Simulation summary

Q: What does DFT (r2SCAN) give for K4P2O7 [Cm]?
A: The density is 2.49 g cm⁻³ and the cohesive energy is 4.71 eV/atom.
Experimentally, K4P2O7 (phase not stated) has a density of 2.33 g/cm³.

Q: What does DFT-PBEsol give for tetragonal LiFeP [P4/nmm, no. 129]?
A: The density is 4.02 g cm⁻³ and the total density of states (TDOS) at EF is 0.51 per eV per atom.

Task: estimate the DFT (r2SCAN) result for LiCuRe2O8 [F-43m].
Answer: density 5.91 g cm⁻³, formation energy with respect to competing phases 51 meV/atom and cohesive energy 5.27 eV/atom

Q: What does DFT (r2SCAN) give for SrAu4Ga4 [I422]?
A: The density is 10.06 g cm⁻³, the formation energy with respect to competing phases is 31 meV/atom, the cohesive energy is 3.41 eV/atom and the total density of states (TDOS) at EF is 0.17 per eV per atom.

Task: estimate the DFT (r2SCAN) result for tetragonal Li₉Zn₉Pb₂ [I4̄, no. 82].
Answer: density 5.71 g cm⁻³, formation energy with respect to competing phases 27 meV/atom, cohesive energy 1.88 eV/atom and total density of states (TDOS) at EF 0.20 per eV per atom

Task: estimate the DFT (r2SCAN) result for hexagonal KPbSb [P6₃/mmc, no. 194].
Answer: density 6.23 g cm⁻³, formation energy with respect to competing phases 83 meV/atom and cohesive energy 2.43 eV/atom

Q: What does r2SCAN+rVV10 give for Cs2Tl4Se3 [P-1]?
A: The density is 6.92 g cm⁻³, the formation energy with respect to competing phases is 25 meV/atom and the cohesive energy is 2.87 eV/atom.

Q: What does r2SCAN+rVV10 give for vacancy-ordered double perovskite potassium hexachlorotitanate(IV) [Fm3̄m, no. 225]?
A: The density is 2.48 g cm⁻³, the formation energy with respect to competing phases is -80 meV/atom and the cohesive energy is 3.78 eV/atom.
In experiments on it, the density is 2.4 g/cm³ (298 K).